## TiAuGa (F4̄3m, No. 216)
DFT (r2SCAN) results
average electron effective mass: 0.81 m_e

## In2Al3As3P2 (R3m), -0.5% biaxial strain in the (0001) plane
RS-DDH results
calculated min. direct gap: 2.086 eV

## CrPb4 (Im-3m)
MACE-MPA-0 (machine-learned potential) results
remark: not the ground state
average volume per atom: 30.3 Å3/atom

## Y₂AlInO₆ (Cm, No. 8), ε_biax = -2% in the (100) plane
PET-MAD-S 1.6 (machine-learned potential) results
lowest optical-branch frequency at the BZ center (negative for an imaginary mode): 89.05 cm^-1

## SnPbTi₂O₆ (I4mm, No. 107)
DFT-LDA results
remark: doubtful: it includes the strain energy of another functional's geometry
E_mix (ref. PbTiO₃ and SnTiO₃, both P4mm): -0.183 meV atom⁻¹

## Be₂Nb (P6/mmm, No. 191)
hybrid DFT (HSE06) results
bulk modulus: 170 GPa

## WMo₂S₅Te (P3m1, No. 156), ε_biax = +1% in the (0001) plane
DFT-LDA results
strain energy: 2.954 meV atom⁻¹
mean in-plane stress σ∥ (positive = tensile): 2.606 GPa

## CaAgSb (P63mc)
DFT (r2SCAN) results
ΔEf: -0.80 eV atom⁻¹